Calculated properties

cubic Mo (space group Im$\bar{3}$m, #229), atomic sulfur adsorbed on the (110) surface, unreconstructed vicinal (5 4 $\bar{1}$) surface, steps along [1$\bar{1}$1], terrace width 11.5 Å, one S per 8.1 Å of step length, S at a step site, bound to 2 step-edge and 1 terrace Mo atoms by r²SCAN+rVV10 on rescaled PBEsol geometries (remark: not checked against measurements) → E − E(most stable terrace site) 0.14 eV
cubic Cu (space group Fm$\bar{3}$m, #225), atomic phosphorus adsorbed on the (111) surface, P in a mid-terrace hcp site on unreconstructed vicinal (332), coordinated to 3 terrace Cu, close-packed B-type steps (triangular microfacet), terrace width 11.7 Å, one P per 7.6 Å of step by RPBE on rescaled PBEsol geometries (remark: not checked against measurements) → E − E(most stable terrace site) 0.03 eV